Computed values

We ran r2SCAN on tetragonal Fe4CuZn4 (space group I4/mmm) and found that its interband ε2 (0.5 eV) is 51, its interband ε2 (0.75 eV) is 27, its interband ε2 (1 eV) is 18, its interband ε2 (1.25 eV) is 16, its interband ε2 (1.5 eV) is 17 and its interband ε2 (2 eV) is 14.
We ran r2SCAN on Mg2PdSn2 (space group C2/m) and found that its interband ε2 (0.5 eV) is 44, its interband ε2 (0.75 eV) is 33, its interband ε2 (1 eV) is 32, its interband ε2 (1.25 eV) is 28, its interband ε2 (1.5 eV) is 25 and its interband ε2 (2 eV) is 26.
We ran r2SCAN on orthorhombic HfZr2PdCu2Al3 (space group Amm2) and found that its interband ε2 (0.5 eV) is 37, its interband ε2 (0.75 eV) is 42, its interband ε2 (1 eV) is 36, its interband ε2 (1.25 eV) is 35, its interband ε2 (1.5 eV) is 27 and its interband ε2 (2 eV) is 20.
We ran r2SCAN on triclinic Mg2PtSn2 (space group P-1) and found that its interband ε2 (0.5 eV) is 64, its interband ε2 (0.75 eV) is 37, its interband ε2 (1 eV) is 20, its interband ε2 (1.25 eV) is 15, its interband ε2 (1.5 eV) is 15 and its interband ε2 (2 eV) is 19.
When Y3Ni2Pd (space group P4/mmm) is calculated with r2SCAN, the interband ε2 (3 eV) is 7.7 and the interband ε2 (5 eV) is 10.
We ran r2SCAN on monoclinic Ag2Au4Ga (space group C2/m) and found that its interband ε2 (3 eV) is 6.4 and its interband ε2 (5 eV) is 5.0.
When HfCu2Ga3 (space group Cmmm) is calculated with r2SCAN, the interband ε2 (0.5 eV) is 48, the interband ε2 (0.75 eV) is 26, the interband ε2 (1 eV) is 22, the interband ε2 (1.25 eV) is 21, the interband ε2 (1.5 eV) is 18 and the interband ε2 (2 eV) is 23.
When tetragonal TiPd12Al3 (space group P4/mmm) is calculated with r2SCAN, the interband ε2 (0.5 eV) is 64, the interband ε2 (0.75 eV) is 43, the interband ε2 (1 eV) is 28, the interband ε2 (1.25 eV) is 31, the interband ε2 (1.5 eV) is 37 and the interband ε2 (2 eV) is 35.
We ran r2SCAN on Sr2Pd3GaSi4 (space group P-4m2) and found that its interband ε2 (0.5 eV) is 71, its interband ε2 (0.75 eV) is 41, its interband ε2 (1 eV) is 26, its interband ε2 (1.25 eV) is 25, its interband ε2 (1.5 eV) is 19 and its interband ε2 (2 eV) is 12.
When tetragonal InSn3 (space group I4/mmm) is calculated with r2SCAN, the interband ε2 (3 eV) is 7.5 and the interband ε2 (5 eV) is 1.2.
We ran r2SCAN+rVV10 on tetragonal Ba2PdBi5 (space group I4mm) and found that its interband ε2 (0.5 eV) is 63, its interband ε2 (0.75 eV) is 61, its interband ε2 (1 eV) is 42, its interband ε2 (1.25 eV) is 27, its interband ε2 (1.5 eV) is 19 and its interband ε2 (2 eV) is 14.
When Ni2Pt3Cu (space group P4/mmm) is calculated with r2SCAN, the interband ε2 (0.5 eV) is 95, the interband ε2 (0.75 eV) is 58, the interband ε2 (1 eV) is 46, the interband ε2 (1.25 eV) is 36, the interband ε2 (1.5 eV) is 29 and the interband ε2 (2 eV) is 20.